Crystal  Space group  Method  Reflectance (450 nm) [%]  Reflectance (550 nm) [%]  Reflectance (633 nm) [%]  Reflectance (650 nm) [%]
Ca3Cu3Zn  Cmcm, no. 63  r2SCAN meta-GGA  60  75  77  77
V5MoFe4  P4/mmm  r2SCAN meta-GGA  54  54  54  53
Pd5AgAu2  Pbam  r2SCAN meta-GGA  55  61  64  65
Zr4CuAu  P4/mmm  r2SCAN meta-GGA  63  57  56  56
Au2CuAl  Fm-3m  r2SCAN meta-GGA  55  52  74  78
SrRh5Sb3  Cmcm  r2SCAN meta-GGA  53  53  58  59
Ti2PbC  P63/mmc  r2SCAN meta-GGA  46  48  51  51
Y3Au4Ga4  Immm  r2SCAN meta-GGA  45  50  55  56
CuZn2SnSe4  I-42m, no. 121  r²SCAN+rVV10  27  23  26  27
Sc2InC MAX phase  -  r2SCAN meta-GGA  39  47  52  52
Sr2Mg3Au4Al  P-4m2, no. 115  r2SCAN meta-GGA  69  66  70  72
SrAg2Ga2  I4/mmm, no. 139  r2SCAN meta-GGA  72  79  80  80
Sr2PtZn2  C2/m, no. 12  r2SCAN meta-GGA  47  55  58  59
LaNiIn4  Cmcm, no. 63  r2SCAN meta-GGA  58  59  62  62
ZnIn6Sn  C2/m  r2SCAN meta-GGA  90  89  88  88
Ni5RhIn3Sn3  Pmm2  r2SCAN meta-GGA  39  50  62  64